1. C18H36Cl4N8O6Pt in P-1: r²SCAN+rVV10 number of electrons in occupied 2p states per C atom 2.7, centre of gravity of the occupied C 2p states with respect to the top of the valence band -4.90 eV, number of electrons in occupied 2p states per O atom 4.4, centre of gravity of the occupied O 2p states with respect to the top of the valence band -4.03 eV, number of electrons in occupied 3p states per Cl atom 5.4, centre of gravity of the occupied Cl 3p states with respect to the top of the valence band -1.72 eV
2. Ba3Sr2CaTe6 in C2/m: r²SCAN+rVV10 number of electrons in occupied 5p states per Ba atom 6.0, centre of gravity of the occupied Ba 5p states with respect to the top of the valence band -12.68 eV, number of electrons in occupied 5s states per Te atom 1.8, centre of gravity of the occupied Te 5s states with respect to the top of the valence band -9.56 eV, number of electrons in occupied 5p states per Te atom 5.4, centre of gravity of the occupied Te 5p states with respect to the top of the valence band -1.20 eV
3. Tl2Cu2SeS3 in C2: r2SCAN number of electrons in occupied 6s states per Tl atom 1.3, barycentre of the filled part of the Tl 6s band referenced to the Fermi energy -6.84 eV, number of electrons in occupied 6p states per Tl atom 1.4, number of electrons in occupied 3d states per Cu atom 9.7, barycentre of the filled part of the Cu 3d band referenced to the Fermi energy -2.18 eV, number of electrons in occupied 4p states per Se atom 4.6
4. ScCo4In in P63mc: r2SCAN number of electrons in occupied 5p states per In atom 2.8, barycentre of the filled part of the In 5p band referenced to the Fermi energy -3.49 eV
5. CsRbFeBr4 in P-1: r²SCAN+U+rVV10 number of electrons in occupied 4p states per Br atom 5.7, centre of gravity of the occupied Br 4p states with respect to the top of the valence band -1.94 eV
6. La2MnPt4Ga3 in P-4m2: r2SCAN number of electrons in occupied 5d states per Pt atom 8.9, barycentre of the filled part of the Pt 5d band referenced to the Fermi energy -3.74 eV, number of electrons in occupied 4s states per Ga atom 1.2, barycentre of the filled part of the Ga 4s band referenced to the Fermi energy -6.93 eV, number of electrons in occupied 4p states per Ga atom 2.2, barycentre of the filled part of the Ga 4p band referenced to the Fermi energy -3.30 eV
7. Am2Nb2O7 in Cmc21: r2SCAN number of electrons in occupied 2p states per O atom 4.8, barycentre of the filled part of the O 2p band referenced to the Fermi energy -5.54 eV
8. YbPuGe2O7 in C2: r²SCAN+U number of electrons in occupied 5d states per Yb atom 1.0, barycentre of the filled part of the Yb 5d band referenced to the Fermi energy -4.86 eV, number of electrons in occupied 4f states per Yb atom 13.2, barycentre of the filled part of the Yb 4f band referenced to the Fermi energy -1.60 eV, number of electrons in occupied 6d states per Pu atom 1.2, barycentre of the filled part of the Pu 6d band referenced to the Fermi energy -5.04 eV
9. Y2PCl2 in P-3m1: r²SCAN+rVV10 number of electrons in occupied 4d states per Y atom 1.9, barycentre of the filled part of the Y 4d band referenced to the Fermi energy -3.84 eV, number of electrons in occupied 3p states per P atom 3.9, barycentre of the filled part of the P 3p band referenced to the Fermi energy -3.53 eV, number of electrons in occupied 3p states per Cl atom 5.4, barycentre of the filled part of the Cl 3p band referenced to the Fermi energy -5.84 eV
10. Ba2LaRh9 in R-3m: r2SCAN number of electrons in occupied 5p states per Ba atom 5.9, barycentre of the filled part of the Ba 5p band referenced to the Fermi energy -12.76 eV, number of electrons in occupied 5d states per La atom 2.0, barycentre of the filled part of the La 5d band referenced to the Fermi energy -2.55 eV, number of electrons in occupied 4f states per La atom 0.2, barycentre of the filled part of the La 4f band referenced to the Fermi energy -1.66 eV
11. Sr3Al2As4 in Pnnm: r²SCAN+rVV10 number of electrons in occupied 3p states per Al atom 1.8, number of electrons in occupied 4s states per As atom 1.6, centre of gravity of the occupied As 4s states with respect to the top of the valence band -10.29 eV, number of electrons in occupied 4p states per As atom 4.4, centre of gravity of the occupied As 4p states with respect to the top of the valence band -2.00 eV
12. La8Co2Ir in C2/m: r2SCAN number of electrons in occupied 5d states per Ir atom 7.9, barycentre of the filled part of the Ir 5d band referenced to the Fermi energy -3.01 eV
13. KEu(NH2)3 in P21/c: r2SCAN number of electrons in occupied 3p states per K atom 5.9, barycentre of the filled part of the K 3p band referenced to the Fermi energy -16.37 eV, number of electrons in occupied 5d states per Eu atom 0.9, barycentre of the filled part of the Eu 5d band referenced to the Fermi energy -5.17 eV, number of electrons in occupied 4f states per Eu atom 6.9, barycentre of the filled part of the Eu 4f band referenced to the Fermi energy -0.29 eV
14. ScPuS3 in Pnma: r2SCAN number of electrons in occupied 3d states per Sc atom 1.6, number of electrons in occupied 6d states per Pu atom 2.0, number of electrons in occupied 5f states per Pu atom 5.3, centre of gravity of the occupied Pu 5f states with respect to the top of the valence band -0.96 eV, number of electrons in occupied 3p states per S atom 4.7, centre of gravity of the occupied S 3p states with respect to the top of the valence band -3.04 eV
15. Ba2Pt3AgSb4 in P-4m2: r²SCAN+rVV10 number of electrons in occupied 5s states per Sb atom 1.7, barycentre of the filled part of the Sb 5s band referenced to the Fermi energy -9.63 eV, number of electrons in occupied 5p states per Sb atom 3.7, barycentre of the filled part of the Sb 5p band referenced to the Fermi energy -3.41 eV
16. CaAg7Al5 in Imm2: r2SCAN number of electrons in occupied 4d states per Ag atom 9.8, barycentre of the filled part of the Ag 4d band referenced to the Fermi energy -5.51 eV, number of electrons in occupied 3p states per Al atom 2.7, barycentre of the filled part of the Al 3p band referenced to the Fermi energy -3.69 eV
17. Y3Co7Ga2 in R-3m: r2SCAN number of electrons in occupied 4d states per Y atom 2.3, barycentre of the filled part of the Y 4d band referenced to the Fermi energy -2.35 eV, number of electrons in occupied 3d states per Co atom 7.8, barycentre of the filled part of the Co 3d band referenced to the Fermi energy -2.24 eV, number of electrons in occupied 4s states per Ga atom 1.2, barycentre of the filled part of the Ga 4s band referenced to the Fermi energy -7.09 eV
18. PdSe2S2 in P-1: r2SCAN number of electrons in occupied 4d states per Pd atom 8.9, barycentre of the filled part of the Pd 4d band referenced to the Fermi energy -3.74 eV, number of electrons in occupied 4p states per Se atom 4.1, barycentre of the filled part of the Se 4p band referenced to the Fermi energy -3.80 eV, number of electrons in occupied 3p states per S atom 4.2, barycentre of the filled part of the S 3p band referenced to the Fermi energy -4.20 eV
19. Gd2Pd2O7 in Fd-3m: r2SCAN number of electrons in occupied 5d states per Gd atom 1.1, centre of gravity of the occupied Gd 5d states with respect to the top of the valence band -3.16 eV, number of electrons in occupied 4f states per Gd atom 7.1, centre of gravity of the occupied Gd 4f states with respect to the top of the valence band -2.52 eV, number of electrons in occupied 4d states per Pd atom 7.9, centre of gravity of the occupied Pd 4d states with respect to the top of the valence band -3.53 eV
20. KNaZrS3 in C2/c: r²SCAN+rVV10 number of electrons in occupied 3p states per K atom 6.0, centre of gravity of the occupied K 3p states with respect to the top of the valence band -12.96 eV, number of electrons in occupied 4d states per Zr atom 2.7, number of electrons in occupied 3p states per S atom 4.9, centre of gravity of the occupied S 3p states with respect to the top of the valence band -1.68 eV
21. Zr4PtN2 in Cmcm: r2SCAN number of electrons in occupied 4d states per Zr atom 2.8, barycentre of the filled part of the Zr 4d band referenced to the Fermi energy -2.79 eV, number of electrons in occupied 5d states per Pt atom 8.8, barycentre of the filled part of the Pt 5d band referenced to the Fermi energy -4.18 eV, number of electrons in occupied 2p states per N atom 4.1, barycentre of the filled part of the N 2p band referenced to the Fermi energy -4.82 eV
22. Ti2Co2IrPtZn2 in P-4m2: r2SCAN number of electrons in occupied 3d states per Ti atom 3.0, barycentre of the filled part of the Ti 3d band referenced to the Fermi energy -2.46 eV, number of electrons in occupied 3d states per Co atom 7.9, barycentre of the filled part of the Co 3d band referenced to the Fermi energy -1.96 eV, number of electrons in occupied 5d states per Ir atom 8.2, barycentre of the filled part of the Ir 5d band referenced to the Fermi energy -3.18 eV
23. TiCoGe2 in Pbam: r2SCAN number of electrons in occupied 4p states per Ge atom 2.9, barycentre of the filled part of the Ge 4p band referenced to the Fermi energy -4.11 eV
24. Ca2Ir3PtGe4 in P-4m2: r2SCAN number of electrons in occupied 5d states per Ir atom 8.2, barycentre of the filled part of the Ir 5d band referenced to the Fermi energy -3.09 eV, number of electrons in occupied 5d states per Pt atom 9.0, barycentre of the filled part of the Pt 5d band referenced to the Fermi energy -4.20 eV, number of electrons in occupied 4s states per Ge atom 1.5, barycentre of the filled part of the Ge 4s band referenced to the Fermi energy -9.51 eV